Simulation summary

LaPtPb2 (space group P4/nmm) was studied in PBEsol, where its formation energy per atom equals -0.59 eV/atom.
C10H5Cl2NO2 (space group P-1) (at 3 GPa) was studied in LDA, where its theoretical electronic band gap equals 2.58 eV.
AlB2-type zirconium boride (ε = -3% along [1-100], all other strain components zero) was studied in SOGGA, where its average DOS within approximately ±0.2 eV of the Fermi level equals 0.099 states/eV per atom, its strain energy per atom equals 18.04 meV per atom and its uniaxial tensile stress (negative in compression) equals -19.60 GPa.
Within GW (G0W0@HSE06), andalusite (Al2SiO5) (at a pressure of 4 GPa) is found to have a theoretical min. direct gap of 8.323 eV and a median optical excitation energy of 16.98 eV. As measured, Al2SiO5 (andalusite, Pnnm) at ambient pressure has a band gap of 9.2 eV (300 K, normal-incidence specular reflectance).
Pt7Ni (space group Fm-3m) (-2% strain applied along the [111] axis) was studied in r2SCAN (remark: doubtful), where its strain energy per atom equals 5.115 meV per atom and its uniaxial tensile stress (negative in compression) equals -5.301 GPa.
Within r2SCAN, AgNaMnTe2 (space group F222) is found to have a magnetic moment of 0.00 μB per atom.
Within PBEsol, InPd4BiSb2 (space group Cc) is found to have a formation energy per atom of -0.43 eV/atom.
Within r2SCAN+D3(BJ), carbon bisulfide (CS2) (space group R-3c) is found to have a theoretical electronic band gap of 3.14 eV.
Cs2KHS2O8 (space group C2/m) was studied in DD-r2SCANH+SOC, where its theoretical electronic band gap equals 9.97 eV.
BeHg3S4 (space group P-43m) (at a pressure of 0.5 GPa) was studied in PBEsol, where its onset of the high-absorption region (α ≥ 10/μm) equals 2.077 eV, its optical reflectivity at a wavelength of 589 nm equals 30.65 %, its refractive index at 589 nm equals 3.404, its extinction coefficient κ (λ = 589 nm) equals 0.487, its refractive index at 193 nm equals 2.155 and its extinction coefficient κ (λ = 193 nm) equals 1.552.
NiPtPdCu (space group F-43m) was studied in HSE06, where its formation energy per atom equals -0.17 eV/atom.
Fe10CoPd (space group C2/m) (+2% strain applied along the [010] axis) was studied in r2SCAN, where its maximum first-shell Fe–neighbour separation r_max equals 3.037 Å and its ⟨ε⊥⟩ equals -0.753 %.